* α-SnO in P4/nmm, Pt-for-Sn substitution (Pt_{Sn}): DD-RSH-CAM (remark: a further charge may be stable; this method missed its lab check) single stable charge state of the dopant 0.00 e
* CH₃CH(O)CH₂NCH adsorbed at the Ni-terminated (100) face of δ-Ni₂Si, with axes b < a < c: optB88-vdW//rev-vdW-DF2 (remark: the same calculation in rev-vdW-DF2 missed its lab check) formation energy w.r.t. CH₄(g) + NH₃(g) + H₂O(g) + H₂(g) 3.13 eV
* SiClI₂* → SiI₂* + Cl* on the Si-terminated NiSi₂(111) surface: RPBE//rev-vdW-DF2 (remark: a reactant or product has no intact minimum) activation barrier relative to the adsorbed reactant 0.71 eV
* wurtzite GaN with Mg on 4.17% of the cation sites and Ge on 4.17% of the cation sites, stress-free, one quasi-random Ga44Mg2Ge2N48 cell: r²SCAN+rVV10 (remark: not checked against measurements) vL along c at constant D 8.16 km s⁻¹
* β-Si3N4(0001) with 6.0 NH2 and 6.0 NH per nm², Cl atom (in Cl4H5HfN3Ta; bonded to Ta; Cl-Ta 2.42 Å; one of 3 alike) of the adsorbed product of the step Hf-N-H* + TaCl5 → Hf-N-TaCl4* + HCl (earlier: HfCl4 binds at N-H and loses Cl as HCl, then NH3 replaces the grafted group's Cl with NH2, releasing HCl (three times)), coverage 0.67 per nm²: r²SCAN+rVV10 (remark: the product may have lower forms) vertical distance above the highest heavy atom of the adsorbate-free surface 3.4 angstrom
* an extra Al atom in amorphous La2Si2O7, charge +1, mean over cells: HSE06 on r²SCAN geometries (remark: not checked against measurements; a learned potential made the glass; a saddle is unconfirmed; a lower path may be missing) Em for migration 10 Å away from the lowest-energy site 3.75 eV
* amorphous InGaZnO_x (In/Ga/Zn molar ratio 5/1/3), O atom (bonded to 3 In; 3.47 Å from the defect) at an O vacancy (charge 0; the missing O was bonded to 3 In; nearest metals In at 2.0 Å, Zn at 2.2 Å, In at 2.4 Å, In at 2.5 Å and In at 2.9 Å): r²SCAN (remark: not checked against measurements; a learned potential made the glass; the structure isn't a minimum in HSE06; it may ionize in a larger cell; with the core hole its sign may differ) initial-state contribution to the O 1s binding energy shift from the average over O atoms in the defect-free film -0.46 eV, ΔEB(O 1s, initial state) with respect to the same site in the defect-free cell 0.03 eV
* polar orthorhombic (Pca21) Hf0.5Zr0.5O2 with Y on 6.25% of the cation sites, compensating vacancies on 1.56% of the O sites and uncompensated vacancies on 3.12% of the O sites, stress-free, one quasi-random Hf15Zr15Y2O61 cell: r²SCAN+rVV10 effective coordination number of oxygen 3.4, average first-shell bond length of O 2.137 angstrom
* N_2O≡Si dangling bond near the Si(001)/Si₄O₅N₂ interface, 1.9 Å into the amorphous Si4O5N2 from interface 1, total charge 0, reaction: Si• + H2 → Si-H + H: LC-ωPBE (remark: one path at one site in one model; not checked against measurements) EIS relative to neutral DB + H₂(g) 0.01 eV, ETS relative to neutral DB + H₂(g) 0.65 eV, EFS relative to neutral DB + H₂(g) 0.37 eV, reaction energy ΔEr with non-interacting reactants and non-interacting products 0.36 eV
* In-doped rutile TiO₂ with 2 In replacing Ti and 2 interstitial Li per 8 formula units, lowest-energy configuration found, zero stress, space group C2: DD-PBE0 on r²SCAN+rVV10 geometries (remark: not checked against measurements) calculated band-gap energy 4.03 eV
* Si(100)-(2×1) with two H atoms per dimer, one at each end, Cl atom (in Cl5Si2; bonded to Si; one of 5 alike) of the adsorbed product of the step Si-H* + Si2Cl6 → Si-Si(SiCl3)Cl2* + HCl (SiCl3 = trichlorosilyl), adsorbed at an areal density of 0.85/nm²: HSE06 ΔSCF on r²SCAN+rVV10 geometries (remark: its lab check passed, but had no case like this; the product may have lower forms) EB(Cl 2p3/2) (adsorbate-free surface E_vac = 0, calibrated to one experimental line) 204.91 eV
* adsorbed SiH₂I₂ on bare W(110), coverage 0.88 per nm², reacted: split into SiH2 (on W) and 2 × I (on W), 2 I-Si bonds opened: rev-vdW-DF2 (remark: the same calculation in r2SCAN+rVV10 missed its lab check; other products may be lower) E_ads for reactive adsorption from the gas phase (negative if exothermic) -5.56 eV
* polar orthorhombic (Pca21) HfO2 with Al on 12.5% of the cation sites, Ge on 6.25% of the cation sites and compensating vacancies on 3.12% of the O sites, stress-free, one quasi-random Hf26Al4Ge2O62 cell: HSE06 on r²SCAN+rVV10 geometries (remark: not checked against measurements; the polar phase is strongly distorted) calculated band-gap energy (counting any defect levels) 5.38 eV
* low-density amorphous InGaZnO₄ (4.75 g/cm³), O atom (bonded to 2 In, 1 Ga and 1 Zn; 2.77 Å from the defect) at an O vacancy holding one H (charge +1; as H on metal; the missing O was bonded to 2 In and 1 Zn; nearest metals In at 1.7 Å, In at 2.4 Å, Ga at 3.1 Å, Zn at 3.3 Å and In at 3.6 Å): r²SCAN (remark: not checked against measurements; a learned potential made the glass; without the cell's charged background, about 0.2 eV higher per unit of positive charge; with the core hole its sign may differ) initial-state contribution to the O 1s binding energy shift from the average over O atoms in the defect-free film 0.05 eV, ΔEB(O 1s, initial state) with respect to the same site in the defect-free cell 0.02 eV
* c-BN, Al-for-B substitution (Al_{B}), Δμi = 0 for all elements, relative to the elemental phases: HSE06 (remark: not checked against measurements) formation energy with the Fermi level at midgap 2.37 eV, most stable charge state with the Fermi level at midgap 0.00 e, formation energy in the 0 charge state with the Fermi level at the valence band maximum 2.37 eV
* amorphous WO₃ with 4.1 OH/nm² (model of the native oxide on W), reaction [C4H12NSi]H* + MoCl5 → [C4H12NSi]MoCl4* + HCl at a full inhibitor layer of bis(dimethylamino)dimethylsilane (bound by SiMe2(NMe2)2 + 2 H* → SiC4H13N* + C2H7N; 2.0 per nm²), slab cell with a surface area of 1.46 nm²: r²SCAN+rVV10 (remark: not checked against measurements; one patch of a glass that a learned potential made; other bonds change too; the reference layer relaxed to a lower form) energy of the transition state with respect to the separated reactants -0.36 eV, surface reaction barrier starting from the adsorbed state 0.32 eV
* gaseous MoCl2Br3, name: tribromodichloromolybdenum: binary-encounter-Bethe (BEB) theory on Hartree-Fock orbitals with an ωB97M-V threshold (remark: not checked against measurements; its ionization threshold is unsure; Hartree-Fock's electronic state may differ from DFT's) total ionization cross section at an incident electron energy of 10 eV 0.0651 Å², total ionization cross section at an incident electron energy of 12 eV 0.534 Å², total ionization cross section at an incident electron energy of 15 eV 3.06 Å², total ionization cross section at an incident electron energy of 20 eV 8.43 Å², total ionization cross section at an incident electron energy of 30 eV 15.1 Å², total ionization cross section at an incident electron energy of 50 eV 20.2 Å²
* bixbyite In₂O₃ in Ia3̄, He interstitial defect (Heᵢ), most stable configuration on the diffusion path: r²SCAN (remark: not checked against measurements) relaxation volume in charge state 0 2.4 Å3
* bilayer of α-In2Se3-type Ga2S3 (fourfold side down) in AbBcA CbBaC stacking, sites labeled bottom to top, uppercase for anions and lowercase for cations: rev-vdW-DF2 (remark: not checked against measurements; sensitive to the choice of valence shells) energy relative to AbBcA BaAcB stacking 1.86 meV per unit cell, perpendicular distance between facing atomic planes of neighbouring layers 3.102 angstrom
* amorphous In-Zn oxide (In:Zn = 1:3), O atom (bonded to 2 In and 2 Zn; 3.26 Å from the defect) at an O vacancy (charge +2; the missing O was bonded to 1 In and 3 Zn; nearest metals Zn at 2.0 Å, Zn at 2.3 Å, In at 2.6 Å, Zn at 2.7 Å and Zn at 3.3 Å): LAK on r²SCAN geometries (remark: such values missed their lab check; a learned potential made the glass; the sign means little, as η is near 1) C_Q (e²qQ/h) of ¹⁷O -3.45 MHz
* rutile TiO2 with 2 Ga for Ti and 1 O vacancy in 12 formula units, lowest arrangement found, stress-free, space group Pmm2, the ideal rutile cell's axes a ≤ b: PBEsol (remark: not checked against measurements; the cell is polar, so this may be a frozen ferroelectric's response; its symmetry isn't settled; undoped rutile TiO2 comes out much too soft; includes local shifts around the defects) polarization P from ionic displacements and formal charges 3.1 μC cm⁻²
* N_Ni in NiSi(010) (Ni/Si-terminated, site depth 1.6 Å), lattice parameters b < a < c, N moves off the lattice site on relaxation: RPBE on rescaled rev-vdW-DF2 geometries (remark: the same calculation in rev-vdW-DF2 missed its lab check on pure metals) formation energy of substitutional N on the Ni site relative to NH₃(g) − 3/2 H₂(g) and ferromagnetic Ni(s) 1.45 eV, ΔE_seg (this site minus the equivalent site at 5.0 Å depth) -1.78 eV
* gas-phase oxygen transfer Ru(tmm)(CO)2 + N2O → RuO(tmm)(CO)2 + N2, tmm: trimethylenemethane: ωB97X-D3(BJ) (remark: a species has a lower, rearranged form) ΔS of reaction at 1 bar and 298 K 10.3 J/(mol K), ΣZPE(products) − ΣZPE(reactants) -10.3 kJ/mol
* the transition state of the gas-phase abstraction Ir(acac)(cod) + H → Ir(cyclo[CH2CH2CHCHCH2CHCHCH])(acac) + H2, doublet path; acac: acetylacetonate, cod: 1,5-cyclooctadiene: ωB97X-D3(BJ) bond-breaking C···H distance 1.30 angstrom, Mayer bond order (MBO) of the C–H bond being broken 0.54, forming H–H bond length 1.00 angstrom, Mayer bond index of the incipient H–H bond 0.43